Computed values

Calculations on Crᵢ diffusion in titanium (P6₃/mmc) with optB86b-vdW on r²SCAN geometries (remark: not checked against measurements; a lower path may be missing) yield a highest saddle-point energy along the Cr diffusion path relative to bulk Cr of 2.04 eV. With RPBE on r²SCAN geometries, we obtain for Beᵢ diffusion in tungsten disilicide (I4/mmm) (remark: not checked against measurements; may not be converged with the cell's size) a highest saddle-point energy along the Be diffusion path relative to bulk Be of 5.04 eV. Calculations on Ag migration by the interstitial mechanism in Hf (P63/mmc) with optB86b-vdW on r²SCAN geometries (remark: not checked against measurements) yield a highest saddle-point energy along the Ag diffusion path relative to bulk Ag of 3.60 eV.